Relaxed structures from a DFT study of one H2 molecule in amorphous Zr2Al2O7

They can include metastable forms, forms that only their symmetry keeps from distorting, and reference structures, such as a clean host or a free molecule. Many lattices were held, and may come from another functional. Learned potentials proposed many of the starting structures, and made any amorphous part.

A cell of the film with one added H2 (20 Al, 2 H, 70 O and 20 Zr atoms), relaxed in r2SCAN+rVV10:
112
Lattice="10.9056 -0.0565 -0.1702 -0.058 10.5838 0.0321 -0.1712 0.032 10.5591" pbc="T T T"
O 9.16 2.966 -0.076
O 3.359 5.019 0.097
Zr 4.083 6.975 0.197
Al 2.327 9.429 0.176
O 6.036 6.266 0.263
Zr 9.938 5.336 0.389
O 6.13 3.686 0.493
O 0.642 4.01 0.695
O 4.095 9.031 0.715
O 8.81 7.025 1.043
O 9.21 0.027 1.054
Zr 6.967 10.145 1.207
O 2.338 6.924 1.355
Zr 4.918 2.116 1.463
Zr 10.494 2.462 1.464
O 7.421 1.804 1.674
Al 6.091 5.067 1.666
O 3.254 0.961 1.827
Zr 2.126 4.924 1.817
O 6.534 8.3 1.936
O 2.069 9.418 2.02
O 5.482 0.222 2.291
O 9.225 3.911 2.274
O 4.651 5.922 2.299
O 3.397 3.378 2.35
O 0.407 0.817 2.47
O 0.186 5.953 2.452
Al 3.852 9.826 2.452
Zr 1.183 7.857 2.784
O 10.306 8.763 2.847
Al 9.743 10.478 2.838
O 7.099 5.964 2.94
Zr 8.414 7.771 2.857
O 5.827 3.525 2.98
O 0.834 3.343 3.161
O 8.042 9.885 3.17
Al 5.541 7.194 3.311
Zr 2.117 1.526 3.414
Zr 7.628 2.597 3.529
O 4.2 8.374 3.576
O 9.45 1.492 3.817
O 2.619 5.572 3.818
Zr 10.341 4.639 3.93
O 3.333 0.022 4.239
Zr 4.216 4.267 4.199
O 9.322 6.614 4.292
O 6.91 7.891 4.477
O 6.664 1.195 4.648
O 8.392 4.17 4.672
O 3.255 2.559 4.758
O 1.622 8.022 4.756
O 5.38 5.892 4.937
Al 3.507 9.023 5.203
Zr 7.115 9.825 5.167
O 0.989 0.859 5.26
Al 10.407 1.692 5.343
Zr 7.501 5.959 5.259
O 0.589 5.833 5.429
Al 2.334 6.42 5.361
Zr 4.682 1.332 5.645
O 9.268 9.239 5.556
O 5.144 9.819 5.708
O 5.387 3.34 5.761
O -0.016 3.437 5.755
Zr 10.5 7.596 5.966
H 7.761 2.974 6.157
O 3.62 7.45 6.227
H 7.718 2.251 6.349
O 2.929 5.014 6.373
O 9.355 1.131 6.632
O 9.014 6.405 6.741
Al 1.763 0.499 6.827
O 2.397 9.461 6.804
O 7.044 4.796 7.026
Zr 4.918 5.806 7.096
O 3.294 1.301 7.219
Zr 0.953 4.644 7.219
O 6.353 7.226 7.24
O 7.435 9.737 7.202
Al 9.198 9.993 7.311
Al 6.24 3.172 7.428
O 5.718 1.442 7.47
O 0.919 6.716 7.625
O 10.442 8.74 7.733
O 0.705 1.428 7.933
Al 8.527 5.208 7.944
Al 3.267 8.257 7.888
O 9.978 4.152 8.027
Al 6.371 8.726 8.139
O 4.908 4.092 8.306
O 4.699 9.32 8.385
Zr 9.608 2.138 8.541
O 7.537 2.784 8.649
O 1.94 3.578 8.69
O 4.074 6.74 8.664
O 9.212 0.155 8.948
Zr 4.478 0.673 8.875
Al 0.525 7.854 9.116
Al 1.729 1.837 9.385
Al 3.555 3.944 9.386
O 2.289 8.18 9.41
O 8.184 5.761 9.539
O 2.504 0.227 9.569
O 7.017 8.704 9.806
O 3.616 2.332 10.109
O -0.05 6.506 10.059
O 5.985 1.06 10.311
O 0.18 1.558 10.377
Al 7.207 2.604 10.446
Al 7.34 7.086 10.392
Al 10.165 10.439 10.365
O 0.34 9.171 10.482

A cell of the film (20 Al, 70 O and 20 Zr atoms), relaxed in r2SCAN+rVV10:
110
Lattice="10.9056 -0.0565 -0.1702 -0.058 10.5838 0.0321 -0.1712 0.032 10.5591" pbc="T T T"
Al 7.325 2.45 -0.06
O 9.069 2.187 0.077
O 3.376 5.053 0.131
Zr 10.431 6.047 0.196
O 6.056 6.229 0.217
Zr 4.089 6.965 0.208
Al 2.535 9.549 0.158
O 6.153 3.665 0.57
O 0.593 4.425 0.682
O 4.176 9.125 0.772
O 8.775 7.052 1.053
O 8.842 9.979 1.107
O 2.216 6.96 1.248
Zr 10.617 2.648 1.26
Zr 6.735 10.201 1.421
Zr 4.863 2.208 1.57
Al 6.093 5.072 1.743
O 7.238 1.733 1.798
O 1.928 9.477 1.826
O 3.137 1.045 1.864
Zr 2.172 5.005 1.929
O 6.428 8.31 2.002
O 4.632 6.026 2.245
O 0.213 0.963 2.392
O 3.46 3.508 2.377
O 9.211 3.747 2.356
O 5.319 0.323 2.543
O 0.178 6.149 2.52
Al 3.724 9.917 2.541
Zr 1.217 7.934 2.846
Al 9.643 10.521 2.793
Zr 8.352 7.851 2.865
O 7.095 6.027 2.951
O 10.314 8.823 2.979
O 0.923 3.47 3.098
O 5.825 3.615 3.076
O 7.94 9.958 3.269
Al 5.506 7.24 3.357
Zr 1.97 1.543 3.465
Zr 7.688 2.658 3.571
O 4.083 8.395 3.566
O 2.619 5.758 3.852
O 9.359 1.408 3.966
Zr 10.315 4.637 3.952
O 3.087 10.556 4.235
Zr 4.156 4.345 4.314
O 9.281 6.659 4.295
O 6.87 7.955 4.515
O 3.274 2.538 4.707
O 6.686 1.346 4.817
O 8.388 4.207 4.75
O 1.541 8.086 4.823
O 5.426 5.906 4.934
Al 3.536 9.082 5.235
Zr 7.106 9.939 5.198
O 0.933 0.88 5.266
Zr 7.542 6.026 5.347
Al 10.344 1.722 5.437
O 0.569 5.817 5.469
Al 2.295 6.515 5.522
O 9.199 9.232 5.53
Zr 4.71 1.437 5.684
O -0.011 3.458 5.722
O 5.116 9.938 5.684
Zr 10.534 7.671 5.781
O 5.325 3.438 5.902
O 3.746 7.518 6.188
O 3.049 5.042 6.275
O 9.312 1.127 6.722
Al 1.795 0.528 6.793
O 9.215 6.282 6.793
O 2.512 9.54 6.805
O 7.127 4.763 7.047
Zr 4.911 5.783 7.07
O 3.306 1.372 7.245
O 6.427 7.161 7.212
O 7.437 9.742 7.223
Al 9.224 9.967 7.247
O 1.456 7.054 7.274
Zr 0.82 4.788 7.381
O 5.749 1.502 7.534
Al 6.271 3.227 7.543
O 10.55 8.748 7.551
Al 3.176 8.192 7.843
O 0.735 1.379 7.908
O 9.992 3.862 7.974
Al 8.643 5.011 7.958
Al 6.433 8.649 8.102
O 4.987 4.195 8.402
O 4.786 9.249 8.472
O 2.056 3.67 8.552
Zr 9.71 1.919 8.706
O 4.006 6.742 8.673
O 7.569 2.882 8.753
Al 0.607 7.762 8.815
Zr 4.516 0.645 8.865
O 9.274 10.481 8.994
O 0.263 6.033 9.112
Al 1.839 1.939 9.248
Al 3.595 4.002 9.403
O 2.526 0.288 9.545
O 2.198 8.317 9.456
O 8.504 5.661 9.588
O 7.455 8.462 9.623
O 3.662 2.376 10.085
O 10.509 8.133 10.163
Al 9.098 9.224 10.169
O 5.962 0.979 10.348
O 0.417 2.054 10.265
Al 7.42 6.832 10.333

A cell of the film with one added H2 (20 Al, 2 H, 70 O and 20 Zr atoms), relaxed in r2SCAN+rVV10:
112
Lattice="10.7148 -0.112 -0.1172 -0.1106 10.9551 0.1812 -0.1167 0.1838 10.5795" pbc="T T T"
O 4.948 0.805 0.144
O 9.444 2.402 0.052
O 8.872 7.25 0.187
O 7.806 10.58 0.207
Zr 9.884 0.262 0.42
O 1.397 7.551 0.52
O 6.899 5.357 0.562
O 9.486 5.006 0.858
Zr 3.046 0.317 0.985
O 3.629 9.015 1.01
O 2.759 5.211 1.273
O 0.85 3.248 1.35
Al 5.316 5.041 1.351
Al 8.197 6.171 1.507
O 7.572 2.985 1.589
O 0.952 10.921 1.595
O 4.765 6.655 1.665
Zr 5.528 8.501 1.832
O 9.585 9.364 1.946
Zr 9.622 3.307 2.12
Zr 2.755 7.107 2.156
O 9.784 1.177 2.268
O 3.228 2.281 2.334
H -0.095 7.057 2.348
O 7.41 7.534 2.457
Zr 2.147 3.942 2.795
Al 0.484 9.722 2.772
O 5.274 4.225 2.884
H -0.047 6.546 2.895
O 6.435 9.873 2.967
O 8.183 5.058 3.058
O 3.19 10.858 3.206
O 1.753 8.646 3.275
O 5.672 1.46 3.535
Zr 6.787 3.185 3.458
O 0.189 4.407 3.532
Zr 8.36 9.044 3.54
O 4.247 8.098 3.631
Al 3.882 1.435 3.731
O 2.429 5.871 3.78
Al 9.577 0.919 4.002
O 8.986 2.659 4.075
O 10.492 10.196 4.182
O 8.148 -0.009 4.307
Al 3.102 9.429 4.252
Al 6.205 10.915 4.428
Al 8.218 5.967 4.536
O 9.198 7.457 4.609
O 1.882 2.925 4.701
O 6.546 6.124 5.127
O 4.665 10.027 5.073
O 7.161 8.808 5.33
Zr -0.003 3.606 5.374
O 10.566 1.177 5.526
O 3.781 1.499 5.499
Zr 5.368 7.833 5.46
O 6.849 3.402 5.564
Al 2.36 6.038 5.573
O 9.326 5.268 5.763
O 3.855 4.807 5.855
O 2.133 9.815 5.857
Al 0.443 10.505 5.947
O 6.419 0.604 5.996
O 1.078 7.309 6.102
O 3.459 7.428 6.143
Al 10.067 7.266 6.204
O 1.346 4.751 6.338
Zr 2.872 3.118 6.616
Zr 5.718 4.823 6.617
O 9.868 9.138 6.679
O 9.303 3.013 7.042
Zr 7.543 9.909 7.025
Zr 4.39 10.951 7.016
Al 2.243 8.372 7.058
O 5.54 9.135 7.095
Zr 7.197 2.174 7.24
Al 10.268 1.454 7.4
O 8.662 0.631 7.504
O 5.184 2.948 7.46
Al 9.053 4.864 7.499
O 5.612 6.616 7.51
O 1.115 2.544 7.713
O 0.667 10.96 7.726
O 9.641 6.635 7.852
O 3.353 1.305 7.992
O 7.357 4.456 8.026
O 6.057 0.235 8.321
O 3.465 9.207 8.275
Al -0.117 9.544 8.449
O 3.201 4.163 8.523
O 7.528 8.649 8.509
O 1.135 8.307 8.594
Al 1.785 0.967 8.808
Zr 5.237 8.055 8.803
O 9.635 4.551 9.141
O 0.028 1.328 9.421
Zr 4.369 2.696 9.406
O 6.736 2.376 9.481
O 3.546 7.086 9.631
O 1.241 5.304 9.739
Zr 10.461 6.584 9.839
O 9.711 9.637 9.768
Zr 0.497 3.376 9.946
Al 6.411 0.667 9.995
Al 3.034 5.377 9.951
Al 2.44 8.722 9.967
O 2.066 10.512 10.009
O 2.396 2.128 10.187
Zr 7.836 4.016 10.188
Al 8.043 8.978 10.188
O 4.548 4.38 10.533
O 6.185 8.67 10.551

A cell of the film with one added H2 (20 Al, 2 H, 70 O and 20 Zr atoms), relaxed in r2SCAN+rVV10:
112
Lattice="10.7148 -0.112 -0.1172 -0.1106 10.9551 0.1812 -0.1167 0.1838 10.5795" pbc="T T T"
O 9.461 2.417 0.073
O 4.949 0.807 0.15
O 8.812 7.251 0.191
O 7.823 10.605 0.202
Zr 9.897 0.264 0.436
O 1.389 7.528 0.546
O 6.904 5.271 0.693
O 9.535 5.058 0.904
Zr 3.046 0.307 0.989
O 3.615 9.005 1.008
O 2.841 5.182 1.269
O 0.864 3.265 1.358
Al 5.252 5.015 1.372
Al 8.196 6.165 1.543
O 7.6 2.944 1.61
O 4.795 6.665 1.639
O 0.957 10.896 1.598
Zr 5.533 8.512 1.827
O 9.585 9.358 1.945
Zr 9.641 3.32 2.145
Zr 2.778 7.106 2.148
O 9.809 1.183 2.281
O 3.219 2.257 2.333
O 7.406 7.531 2.47
Zr 2.159 3.935 2.804
Al 0.486 9.697 2.777
O 5.239 4.196 2.903
O 6.453 9.876 2.964
O 8.203 5.033 3.077
O 3.181 10.831 3.21
O 1.74 8.606 3.285
O 5.671 1.454 3.52
Zr 6.784 3.183 3.458
O 0.205 4.415 3.55
Zr 8.372 9.038 3.544
O 4.256 8.1 3.594
Al 3.881 1.411 3.727
O 2.429 5.869 3.761
Al 9.582 0.917 4.009
O 8.996 2.657 4.088
O 10.491 10.19 4.183
Al 3.097 9.396 4.266
Al 6.206 10.919 4.417
Al 8.241 5.962 4.536
O 8.043 10.939 4.505
O 9.239 7.441 4.577
O 1.879 2.917 4.705
O 6.561 6.107 5.093
O 4.671 10.023 5.061
O 7.189 8.776 5.327
Zr -0.001 3.607 5.386
Zr 5.381 7.829 5.448
O 10.56 1.174 5.535
O 3.788 1.505 5.492
O 6.847 3.39 5.555
Al 2.348 6.055 5.553
O 3.844 4.822 5.849
O 9.329 5.285 5.791
O 2.122 9.834 5.858
O 6.42 0.61 5.985
O 3.422 7.493 6.04
Al 0.435 10.507 5.953
O 1.067 7.302 6.128
Al 10.058 7.248 6.213
O 1.35 4.757 6.332
Zr 2.869 3.123 6.614
Zr 5.715 4.825 6.579
O 9.861 9.132 6.679
Al 2.237 8.384 7.05
Zr 7.558 9.924 6.99
Zr 4.385 10.956 7.004
O 9.292 3.022 7.062
O 5.559 9.162 7.082
Zr 7.183 2.174 7.242
Al 10.26 1.458 7.409
O 5.51 6.672 7.351
O 8.655 0.639 7.508
O 5.173 2.96 7.454
Al 9.041 4.868 7.523
O 1.103 2.549 7.709
O 0.651 10.958 7.736
O 9.623 6.642 7.879
O 3.339 1.308 7.981
O 7.331 4.48 8.023
O 6.032 0.283 8.312
O 3.47 9.21 8.252
O 3.177 4.152 8.525
O 7.541 8.703 8.501
Al -0.126 9.532 8.453
O 1.143 8.314 8.601
Al 1.778 0.963 8.809
Zr 5.243 8.074 8.774
H 6.843 6.569 8.974
O 9.611 4.558 9.174
O 0.024 1.334 9.43
Zr 4.365 2.684 9.396
O 6.742 2.377 9.487
O 3.553 7.088 9.613
H 6.623 6.488 9.692
O 1.237 5.313 9.757
O 9.726 9.622 9.788
Al 3.039 5.376 9.935
Zr 10.436 6.581 9.885
Al 6.406 0.66 9.995
Zr 0.506 3.385 9.952
Al 2.435 8.715 9.969
O 2.072 10.509 10.007
O 2.393 2.124 10.188
Zr 7.829 3.983 10.224
Al 8.041 9.005 10.188
O 4.587 4.383 10.487
O 6.158 8.76 10.529

A cell of the film with one added H2 (20 Al, 2 H, 70 O and 20 Zr atoms), relaxed in r2SCAN+rVV10:
112
Lattice="10.7148 -0.112 -0.1172 -0.1106 10.9551 0.1812 -0.1167 0.1838 10.5795" pbc="T T T"
O 9.452 2.416 0.05
O 4.952 0.821 0.137
O 8.784 7.256 0.213
Zr 9.914 0.256 0.429
O 6.898 5.33 0.579
O 1.375 7.548 0.56
O 9.533 5.054 0.884
Zr 3.064 0.329 0.992
O 3.624 9.008 1.045
O 0.851 3.244 1.349
Al 5.3 5.023 1.344
O 2.768 5.205 1.278
H 7.62 9.428 1.336
H 7.781 8.7 1.438
Al 8.189 6.127 1.538
O 7.576 2.966 1.571
O 4.774 6.649 1.643
O 0.983 10.943 1.609
Zr 5.514 8.481 1.819
O 9.672 9.365 1.995
Zr 9.624 3.304 2.121
Zr 2.755 7.101 2.166
O 9.771 1.166 2.267
O 3.226 2.278 2.338
O 7.418 7.353 2.676
Zr 2.133 3.939 2.8
Al 0.544 9.746 2.807
O 5.272 4.216 2.88
O 6.412 9.812 3.028
O 8.213 4.967 3.064
O 3.182 10.848 3.216
O 1.761 8.62 3.307
Zr 6.797 3.186 3.448
O 5.678 1.45 3.504
O 0.183 4.415 3.527
O 4.256 8.084 3.614
Zr 8.407 9.026 3.572
Al 3.89 1.427 3.724
O 2.42 5.868 3.78
Al 9.59 0.91 4.012
O 8.991 2.636 4.075
O 10.528 10.226 4.202
Al 3.115 9.412 4.265
Al 6.203 10.922 4.419
Al 8.203 6.03 4.452
O 8.05 10.916 4.497
O 9.299 7.455 4.561
O 1.857 2.927 4.707
O 6.538 6.098 5.098
O 4.673 10.025 5.062
Zr -0.03 3.628 5.37
Zr 5.392 7.83 5.44
O 7.229 8.734 5.36
O 10.564 1.187 5.546
O 3.784 1.513 5.486
O 6.833 3.375 5.55
Al 2.358 6.045 5.575
O 9.289 5.319 5.759
O 3.834 4.816 5.86
O 2.147 9.831 5.871
O 6.422 0.603 5.973
Al 0.457 10.518 5.97
O 1.089 7.306 6.129
O 3.465 7.455 6.114
Al 10.073 7.237 6.204
O 1.327 4.758 6.336
Zr 2.851 3.124 6.611
Zr 5.717 4.822 6.586
O 9.874 9.133 6.673
O 9.291 3.032 7.04
Zr 7.55 9.912 7
Zr 4.378 10.957 6.998
Al 2.248 8.379 7.063
O 5.544 9.151 7.071
Zr 7.18 2.175 7.225
Al 10.258 1.465 7.403
O 5.157 2.963 7.446
O 8.655 0.639 7.495
Al 9.032 4.888 7.498
O 5.603 6.621 7.459
O 1.097 2.553 7.739
O 0.659 10.958 7.745
O 9.645 6.646 7.874
O 3.333 1.31 7.978
O 7.337 4.468 8.011
O 6.032 0.282 8.285
O 3.466 9.222 8.261
Al -0.125 9.525 8.445
O 3.158 4.166 8.529
O 7.518 8.634 8.47
O 1.148 8.317 8.606
Al 1.78 0.961 8.819
Zr 5.198 8.054 8.757
O 9.608 4.562 9.149
O 0.026 1.317 9.437
Zr 4.347 2.711 9.389
O 6.711 2.409 9.458
O 3.513 7.096 9.622
O 1.213 5.323 9.757
O 9.712 9.584 9.778
Zr 0.493 3.386 9.935
Zr 10.425 6.592 9.888
Al 6.392 0.702 9.951
Al 3.009 5.385 9.953
Al 2.42 8.715 9.983
O 2.082 10.51 10.025
Al 8.01 8.98 10.125
O 2.394 2.128 10.19
Zr 7.827 4.003 10.181
O 4.537 4.393 10.511
O 6.088 8.718 10.475
O 7.724 10.854 10.652

A cell of the film with one added H2 (20 Al, 2 H, 70 O and 20 Zr atoms), relaxed in r2SCAN+rVV10:
112
Lattice="10.7148 -0.112 -0.1172 -0.1106 10.9551 0.1812 -0.1167 0.1838 10.5795" pbc="T T T"
O 9.474 2.421 0.085
O 7.882 10.61 0.095
O 4.896 0.822 0.162
O 8.831 7.25 0.216
Zr 9.895 0.325 0.441
O 6.954 5.331 0.59
O 1.333 7.502 0.568
O 9.611 5.069 0.909
Zr 3.001 0.366 0.99
O 3.401 9.011 1.135
H 7.365 9.125 1.145
Al 5.319 5.081 1.324
O 2.884 5.211 1.281
H 7.501 8.389 1.294
O 0.882 3.264 1.359
O 4.883 6.771 1.5
O 7.594 2.954 1.595
Al 8.256 6.101 1.554
O 0.939 10.901 1.598
Zr 5.326 8.654 1.787
O 9.555 9.376 1.936
Zr 9.641 3.322 2.146
Zr 2.733 7.1 2.159
O 9.828 1.197 2.288
O 3.23 2.269 2.338
Zr 2.157 3.938 2.816
O 7.608 7.293 2.775
Al 0.469 9.687 2.758
O 5.305 4.282 2.867
O 6.457 9.768 3.014
O 8.25 4.922 3.077
O 3.2 10.833 3.2
O 1.7 8.595 3.309
O 5.694 1.447 3.491
Zr 6.8 3.214 3.473
O 0.21 4.424 3.544
O 4.221 8.089 3.575
Zr 8.446 9.025 3.633
Al 3.912 1.411 3.712
O 2.433 5.871 3.777
Al 9.584 0.925 4.013
O 9.001 2.646 4.094
O 10.48 10.179 4.176
Al 3.08 9.397 4.253
Al 8.214 6.091 4.394
Al 6.225 10.916 4.401
O 8.049 10.935 4.463
O 9.363 7.472 4.61
O 1.882 2.94 4.707
O 4.683 9.998 5.042
O 6.556 6.112 5.106
Zr -0.014 3.635 5.385
Zr 5.411 7.832 5.449
O 7.26 8.745 5.414
O 10.573 1.168 5.526
O 3.799 1.51 5.471
O 6.819 3.373 5.564
Al 2.377 6.043 5.575
O 9.29 5.327 5.767
O 2.125 9.823 5.832
O 3.858 4.832 5.864
Al 0.441 10.504 5.942
O 6.447 0.571 5.956
O 3.475 7.474 6.065
Al 10.09 7.194 6.234
O 1.107 7.289 6.154
O 1.351 4.76 6.343
Zr 2.882 3.135 6.622
Zr 5.738 4.845 6.614
O 9.874 9.122 6.71
O 9.297 3.019 7.039
Al 2.267 8.381 7.042
Zr 4.381 10.963 6.965
O 5.566 9.153 7.082
Zr 7.542 9.905 7.077
Zr 7.16 2.151 7.263
Al 10.267 1.463 7.395
O 5.168 2.965 7.446
O 8.671 0.617 7.505
Al 9.022 4.863 7.506
O 5.595 6.664 7.476
O 1.115 2.554 7.71
O 0.692 10.97 7.712
O 9.631 6.63 7.902
O 3.36 1.317 7.977
O 7.331 4.444 8.032
O 6.036 0.334 8.221
O 3.471 9.25 8.191
Al -0.043 9.536 8.423
O 3.203 4.162 8.528
O 1.187 8.305 8.595
O 7.408 8.721 8.704
Al 1.795 0.98 8.794
Zr 5.175 8.142 8.795
O 9.604 4.529 9.163
O 0.028 1.342 9.416
Zr 4.416 2.679 9.4
O 6.7 2.32 9.491
O 3.506 7.135 9.63
O 1.258 5.301 9.763
O 9.87 9.634 9.78
Zr 0.515 3.385 9.944
Al 3.059 5.38 9.931
Zr 10.427 6.514 9.895
Al 6.234 0.308 9.976
Al 2.365 8.713 10.015
O 2.086 10.52 9.994
O 2.386 2.144 10.18
Zr 7.78 3.912 10.202
Al 8.288 9.039 10.195
O 5.545 9.448 10.409
O 4.616 4.405 10.48

A cell of the film with one added H2 (20 Al, 2 H, 70 O and 20 Zr atoms), relaxed in r2SCAN+rVV10:
112
Lattice="10.8257 0.3642 -0.146 0.3606 10.7993 0.1118 -0.1479 0.1158 10.9302" pbc="T T T"
O 4.207 10.717 0.076
O 1.801 1.609 0.233
O 6.3 4.767 0.223
O 6.793 1.079 0.297
Zr 4.914 8.796 0.256
Al 7.58 10.211 0.31
O 3.507 7.03 0.398
Al 10.775 2.211 0.649
O 0.116 3.721 0.648
Zr 7.343 2.858 0.659
O 9.142 9.672 1.038
Al 7.411 5.781 1.218
Al 4.242 2.598 1.324
O 3.394 4.183 1.308
O 9.103 2.283 1.463
O 1.318 5.993 1.529
O 6.522 9.332 1.51
Zr 2.517 10.804 1.471
O 0.419 10.703 1.562
Al 2.551 7.287 1.938
O 5.768 2.887 2.131
O 8.055 4.45 2.064
O 6.356 6.855 2.076
O 3.661 8.988 2.108
Zr 1.536 4.044 2.329
O 3.446 1.489 2.399
O 0.537 2.228 2.796
O 8.89 7.61 2.825
O 1.36 8.338 2.828
Zr 10.259 9.541 2.811
Al 7.26 8.469 2.867
Zr 9.395 3.4 3.221
O 10.606 5.099 3.156
O 3.69 6.684 3.301
Al 5.424 6.504 3.526
O 2.184 10.772 3.635
O 8.056 9.901 3.703
O 9.906 0.408 3.787
Al 5.993 3.127 3.839
Al 2.967 9.172 3.814
O 2.491 4.436 4.001
Al 3.407 1.096 4.152
O 5.948 4.932 4.217
O 7.524 2.312 4.313
Zr 9.792 6.563 4.32
O 6.113 8.022 4.271
Al 0.626 0.973 4.476
O 8.628 4.886 4.643
O 4.319 10.165 4.618
O 4.787 2.156 4.747
O 10.409 8.615 4.754
Zr 8.196 0.38 4.967
O 10.179 2.508 4.969
Zr 2.763 5.984 5.138
O 2.597 8.157 5.214
O 2.142 1.814 5.255
Al 5.668 9.366 5.382
O 0.766 6.098 5.646
O 8.363 7.008 5.916
O 6.562 10.815 5.908
Zr 7.201 5.278 6.003
O 0.993 10.533 6.117
O 4.619 6.105 6.289
Zr 0.948 8.499 6.362
Al 9.889 3.069 6.552
Zr 5.498 1.825 6.727
O 5.88 3.837 6.74
O 2.592 4.578 6.721
O 8.798 9.861 6.691
Al 2.136 2.718 6.798
O 8.53 4.011 7.007
O 5.668 8.688 7.032
Al 8.948 8.156 7.097
O 0.522 3.493 7.176
Al 4.309 4.5 7.265
O 9.79 1.598 7.494
O 10.574 7.644 7.481
O 3.809 2.753 7.614
O 2.34 7.246 7.619
Al 0.47 0.315 7.679
O 7.249 1.419 7.66
Zr 0.795 5.471 7.754
O 1.836 1.324 8.049
Zr 4.49 7.406 8.034
O 4.829 0.511 8.178
O 7.167 5.769 8.247
Zr 7.052 10.159 8.156
O 7.984 8.265 8.527
O 0.741 9.535 8.53
Al 8.403 4.587 8.658
O 4.162 5.369 8.775
Al 8.624 1.613 8.907
O 9.955 5.38 8.89
O 3.666 8.767 9.24
Zr 3.414 1.393 9.427
H 2.155 3.702 9.354
Al 7.28 7.028 9.494
O 8.046 3.197 9.64
Zr 1.759 8.012 9.604
O 8.589 10.716 9.568
H 1.668 3.274 9.735
O 1.438 5.916 9.67
O 5.565 7.18 9.95
O 10.079 1.516 10.026
O 6.347 9.605 9.998
O 10.688 8.171 10.41
O 4.338 2.86 10.481
Zr 10.453 10.269 10.585
Zr 4.278 5.314 10.743
Zr 10.561 6.138 10.774
O 8.315 6.487 10.849
O 1.731 9.497 10.977

A cell of the film with one added H2 (20 Al, 2 H, 70 O and 20 Zr atoms), relaxed in r2SCAN+rVV10:
112
Lattice="10.8257 0.3642 -0.146 0.3606 10.7993 0.1118 -0.1479 0.1158 10.9302" pbc="T T T"
O 4.216 10.708 0.08
O 1.827 1.607 0.186
O 6.285 4.751 0.226
O 6.78 1.081 0.274
Zr 4.921 8.783 0.264
Al 7.582 10.213 0.308
O 3.492 7.023 0.393
Al 10.782 2.21 0.626
O 0.115 3.712 0.645
Zr 7.344 2.853 0.656
O 9.15 9.677 1.035
Al 7.397 5.769 1.212
Al 4.232 2.614 1.334
O 3.399 4.202 1.339
O 9.107 2.281 1.448
O 1.309 5.988 1.525
O 6.53 9.337 1.516
O 0.43 10.715 1.545
Zr 2.523 10.807 1.461
Al 2.539 7.279 1.932
O 5.768 2.868 2.13
O 8.046 4.442 2.063
O 6.352 6.856 2.068
O 3.656 8.987 2.096
Zr 1.53 4.045 2.335
O 3.431 1.497 2.398
O 0.543 2.226 2.789
O 8.895 7.622 2.828
O 1.352 8.342 2.81
Zr 10.26 9.554 2.813
Al 7.263 8.467 2.868
Zr 9.392 3.395 3.216
O 10.599 5.097 3.153
O 3.685 6.689 3.297
Al 5.419 6.498 3.518
O 2.181 10.768 3.639
O 8.049 9.899 3.717
O 9.889 0.438 3.77
Al 5.995 3.119 3.839
Al 2.967 9.165 3.797
O 2.481 4.438 4.008
Al 3.41 1.091 4.15
O 5.94 4.926 4.209
O 7.532 2.311 4.312
Zr 9.792 6.569 4.32
O 6.119 8.007 4.271
Al 0.621 0.98 4.477
O 8.616 4.896 4.631
O 4.335 10.152 4.586
O 4.788 2.148 4.748
O 10.416 8.632 4.757
Zr 8.194 0.376 4.979
O 10.202 2.545 4.967
Zr 2.757 5.989 5.136
O 2.577 8.157 5.194
O 2.15 1.799 5.271
Al 5.679 9.357 5.377
O 0.76 6.097 5.643
O 8.376 7.006 5.924
O 6.552 10.816 5.916
Zr 7.195 5.285 5.995
O 0.932 10.561 6.118
O 4.617 6.107 6.283
Zr 0.953 8.523 6.369
Al 9.89 3.083 6.553
Zr 5.489 1.824 6.74
O 5.874 3.836 6.735
O 2.59 4.579 6.716
O 8.789 9.859 6.699
H 3.218 10.059 6.693
Al 2.133 2.724 6.808
O 8.525 4.022 6.998
O 5.696 8.671 7.029
Al 8.954 8.156 7.107
O 0.522 3.498 7.206
Al 4.304 4.5 7.261
H 3.421 9.966 7.407
O 9.773 1.611 7.489
O 10.587 7.661 7.484
O 3.798 2.758 7.633
O 2.347 7.248 7.622
Al 0.455 0.334 7.694
O 7.244 1.42 7.658
Zr 0.795 5.477 7.75
Zr 4.507 7.394 8.036
O 1.808 1.365 8.083
O 4.836 0.52 8.207
O 7.154 5.776 8.243
Zr 7.048 10.156 8.161
O 7.998 8.264 8.541
O 0.761 9.544 8.533
Al 8.393 4.594 8.651
O 4.172 5.374 8.766
Al 8.617 1.614 8.905
O 9.94 5.399 8.877
O 3.68 8.744 9.262
Zr 3.386 1.402 9.455
Al 7.284 7.028 9.499
O 8.048 3.202 9.636
Zr 1.77 7.987 9.611
O 8.588 10.715 9.567
O 1.462 5.851 9.665
O 10.081 1.506 10.012
O 5.57 7.167 9.964
O 6.353 9.588 10.003
O 10.703 8.151 10.394
O 4.277 2.901 10.479
Zr 10.462 10.26 10.575
Zr 4.261 5.303 10.737
Zr 10.561 6.114 10.766
O 8.313 6.47 10.851
O 1.733 9.491 10.97
